Calculated properties

r2SCAN predicts that tetragonal Cu4HfSc5 (P4/mmm, no. 123) has a formation energy per atom of -0.21 eV atom⁻¹. PBEsol predicts that tetragonal ZrInN2 (P4/mmm, no. 123) has a Debye temperature from elastic constants of 457.4 K.